Computed values

monoclinic HfO₂, bromine-on-oxygen substitution (BrO), charge 0, spin 1/2, on the O site with 3 Hf at a mean 2.08 Å, about C1 symmetry, nucleus: Hf with 7 O at 2.05 to 2.26 Å, 5.48 Å from the atom with the most spin by r²SCAN on HSE06 geometries (remark: hardly checked against measurements for such a metal; the orbital term is left out, and may be large; the isotropic part lacks core polarization) → ¹⁷⁷Hf Fermi contact hyperfine interaction 11.4 MHz, dipolar ¹⁷⁷Hf hyperfine coupling constant T (A∥ = a_iso + 2T) -0.28 MHz